Q: What does DFT-HSE06 give for a (11-20)-oriented surface of V6Mo intermetallic (space group #148) (5.6 Å film)?
A: The work function is 4.24 eV.

Q: What does HISS give for the (101) surface of V4MoMn5 (space group P4/mmm) (11.2 Å film)?
A: The work function is 3.86 eV.

Q: What does DFT-HSE06 give for a (001)-oriented surface of BaAuGa2 intermetallic (space group #63) (14.4 Å film)?
A: The work function is 3.12 eV.

Q: What does DFT-PBEsol give for the (001) surface of Au4Cu4Sn (space group I4/m) (4.3 Å film) (remark: doubtful)?
A: The work function is 4.94 eV.

Task: estimate the DFT-HSE06 result for a (100) film of Hf3Al2 (about 11 Å thick).
Answer: work function 3.83 eV

Q: What does DFT-r2SCAN give for a (110)-oriented surface of LiTaCoGa intermetallic (space group #216) (10.3 Å film)?
A: The work function is 3.45 eV.

Q: What does rev-vdW-DF2 give for a (100)-oriented surface of Pt2Pd2Sn intermetallic (space group #12) (9.4 Å film)?
A: The work function is 5.04 eV.

Task: estimate the DFT-PBEsol result for a (100)-oriented surface of scandium bismuth telluride (Sc5Bi4Te) (space group #87) (9.3 Å film).
Answer: work function 3.96 eV

Task: estimate the DFT-PBEsol result for a (10-10)-oriented film of scandium manganese arsenide (Sc6MnAs2) (about 12 Å thick (on the ordered crystal's own axes)).
Answer: work function 3.05 eV

Q: What does DFT-HSE06 give for a (110)-oriented surface of NbIr8 intermetallic (space group #139) (11.6 Å film)?
A: The work function is 5.23 eV.

Task: estimate the DFT-PBEsol result for the (0001) surface of Nb4W3 (space group R-3m) (19.4 Å film).
Answer: work function 4.17 eV

Q: What does DFT-PBEsol give for a sheet of Hf4S4Te3Se?
A: The work function is 4.94 eV.

Task: estimate the BLYP result for a (001)-oriented film of Sc2Ti2CBi2 (about 15 Å thick (on the ordered crystal's own axes)).
Answer: work function 2.45 eV

Q: What does DFT-PBEsol give for a (110)-oriented surface of MnFeAl2 intermetallic (space group #225) (6.1 Å film)?
A: The work function is 4.79 eV.

Task: estimate the DFT-r2SCAN result for the (100) surface of LaRhPdSbAs (space group P4/nmm) (8.9 Å film).
Answer: work function 4.13 eV

Q: What does SG4 give for a (10-10)-oriented film of yttrium gallium arsenide (Y6GaAs2) (about 14 Å thick (on the ordered crystal's own axes), with Sc for the outermost Y)?
A: The work function is 2.86 eV.

Q: What does HSE06+D3(BJ) give for a 2D sheet of TaW2S3Se3 (space group #8) (1 layer) (remark: doubtful)?
A: The work function is 5.39 eV.

Task: estimate the DFT-HSE06 result for a (100)-oriented surface of U2Ni2Sn intermetallic (space group #127) (6.7 Å film).
Answer: work function 3.37 eV

Task: estimate the DFT-r2SCAN result for a (001)-oriented film of TaSn intermetallic (about 11 Å thick, with Ge for the outermost Sn).
Answer: work function 4.06 eV

Task: estimate the WC result for a (11-20)-oriented surface of aluminum diboride (space group #191) (4.5 Å film) (remark: doubtful).
Answer: work function 5.00 eV

Q: What does AM05 give for a (010)-oriented surface of MgLa2Co2 intermetallic (space group #71) (8.6 Å film)?
A: The work function is 2.59 eV.

Q: What does DFT (LDA) give for a (110)-oriented surface of scandium palladium germanide (Sc2Pd2Ge3) (space group #63) (7.8 Å film)?
A: The work function is 3.82 eV.

Q: What does DFT-r2SCAN give for a (001)-oriented surface of monoclinic NiTi (9.3 Å film)?
A: The work function is 3.98 eV.

Task: estimate the DFT-HSE06 result for a (001)-oriented surface of FePt3Ga intermetallic (space group #15) (6.6 Å film).
Answer: work function 4.89 eV

Q: What does BEEF-vdW give for a (110) film of MgAg2Cu (about 11 Å thick)?
A: The work function is 4.41 eV.

Q: What does DFT-HSE06 give for a (100)-oriented surface of V10Mn intermetallic (space group #12) (13.7 Å film)?
A: The work function is 3.86 eV.

Task: estimate the DFT-r2SCAN result for a (110)-oriented film of MnAu2Zn intermetallic (about 9 Å thick, with Pt for the outermost Au).
Answer: work function 4.67 eV

Task: estimate the WC result for a (001)-oriented film of yttrium gold silicide (YAuSi) (about 12 Å thick (on the ordered crystal's own axes), with La for the outermost Y).
Answer: work function 2.07 eV

Q: What does DFT-PBEsol give for the (010) surface of PdAu4Al (space group Amm2) (8.0 Å film)?
A: The work function is 4.92 eV.

Q: What does DFT-PBEsol give for the (11-20) surface of Ir3Ni (space group P-6m2) (4.0 Å film)?
A: The work function is 4.98 eV.

Task: estimate the DFT-PBEsol result for a (10-10)-oriented surface of Ta2Ni3Zn intermetallic (space group #194) (12.6 Å film).
Answer: work function 4.49 eV

Q: What does DFT-PBEsol give for a (0001)-oriented surface of Mg2RuIn intermetallic (space group #194) (4.2 Å film)?
A: The work function is 3.35 eV.